Computed values

BiLaO6Sc2 in #155, using the LaBiAl2O6 cell parameters by PBEsol => calculated lowest direct bandgap 2.198 eV